{"formula": "ordered Mg0.5Zn0.5Ge0.5Si0.5O3", "sg": "Cc", "xc": "rigid-ion Morse (force field)", "bulk modulus [GPa]": 80}
{"formula": "RuIr2Co2", "sg": "P-3m1", "xc": "SevenNet-l3i5 (machine-learned potential)", "bulk modulus [GPa]": 264}
{"formula": "PbCdSn2S4", "sg": "C2/m", "xc": "PBEsol", "bulk modulus [GPa]": 59}
{"formula": "ordered Mg0.25Cd0.25Hg0.5Te0.875Se0.125", "sg": "I4mm", "xc": "PET-OMat-S (machine-learned potential)", "bulk modulus [GPa]": 42}